Calculated properties

- m-gallium telluride, T/K = 300: r2SCAN+rVV10 median free path of the heat carriers 66 nm, median v_g of heat-carrying phonons 1.6 km s⁻¹, median relaxation time of heat-carrying phonons 39 ps
- Cu2InGaS4 [I-4], T/K = 600: r²SCAN median free path of the heat carriers 70 nm, median v_g of heat-carrying phonons 2.5 km s⁻¹, median relaxation time of heat-carrying phonons 26 ps
- distrontium cuprate (Sr2CuO3) [Immm], T/K = 600: r²SCAN median free path of the heat carriers 15 nm, median v_g of heat-carrying phonons 3.2 km s⁻¹, median relaxation time of heat-carrying phonons 4.2 ps
- Ca2RhTiO6 [P2_1/c], T/K = 600: r²SCAN median free path of the heat carriers 17 nm, median v_g of heat-carrying phonons 4.0 km s⁻¹, median relaxation time of heat-carrying phonons 3.1 ps
- Ba2SiO4 [P21/m], at 300 K: r²SCAN median free path of the heat carriers 9.1 nm, median v_g of heat-carrying phonons 1.9 km s⁻¹, median relaxation time of heat-carrying phonons 3.8 ps
- RbBi3S5 [Pnma], T/K = 300: r2SCAN+rVV10 median free path of the heat carriers 8.5 nm, median v_g of heat-carrying phonons 1.2 km s⁻¹, median relaxation time of heat-carrying phonons 7.2 ps
- BaMo2O4(PO4)2 [P2_1/c], T/K = 300: r²SCAN median free path of the heat carriers 14 nm, median v_g of heat-carrying phonons 2.3 km s⁻¹, median relaxation time of heat-carrying phonons 6.4 ps
- CoAuS2 [P6_3/mmc], T/K = 600: r²SCAN median free path of the heat carriers 35 nm, median v_g of heat-carrying phonons 3.3 km s⁻¹, median relaxation time of heat-carrying phonons 9.7 ps
- indium(III) selenide (In2Se3) [R-3c], T/K = 600: r2SCAN+rVV10 median free path of the heat carriers 10 nm, median v_g of heat-carrying phonons 1.8 km s⁻¹, median relaxation time of heat-carrying phonons 4.9 ps
- YMoN3 [C2/c], at 300 K: r²SCAN median free path of the heat carriers 29 nm, median v_g of heat-carrying phonons 3.0 km s⁻¹, median relaxation time of heat-carrying phonons 9.1 ps
- ZnSi64 [P-43m], T/K = 300: r²SCAN median free path of the heat carriers 250 nm, median v_g of heat-carrying phonons 4.2 km s⁻¹, median relaxation time of heat-carrying phonons 46 ps
- silver(III) oxide (Ag2O3) [Fdd2], T/K = 600: r²SCAN median free path of the heat carriers 36 nm, median v_g of heat-carrying phonons 2.5 km s⁻¹, median relaxation time of heat-carrying phonons 14 ps
- SrAg2O4 [I41/a], at 300 K: r²SCAN median free path of the heat carriers 76 nm, median v_g of heat-carrying phonons 2.7 km s⁻¹, median relaxation time of heat-carrying phonons 27 ps
- In3Si23 [Pm-3n], T/K = 300: r²SCAN median free path of the heat carriers 18 nm, median v_g of heat-carrying phonons 3.3 km s⁻¹, median relaxation time of heat-carrying phonons 4.6 ps
- Sc2InIrO8 [Cmmm], T/K = 300: r²SCAN median free path of the heat carriers 44 nm, median v_g of heat-carrying phonons 3.1 km s⁻¹, median relaxation time of heat-carrying phonons 11 ps
- La3MoO7 [P2_12_12_1], T/K = 300: r2SCAN+U median free path of the heat carriers 23 nm, median v_g of heat-carrying phonons 2.7 km s⁻¹, median relaxation time of heat-carrying phonons 7.8 ps